Computed values

1. isolated Au(ads) at step B (triangular microfacet) of Re(0001): r2SCAN+rVV10 nearest-neighbor Re distance at the step foot 2.70 Å, q<sub>Bader</sub> at the step foot -0.44 e, magnitude of the Hirshfeld spin moment at the step's foot 0.00 μB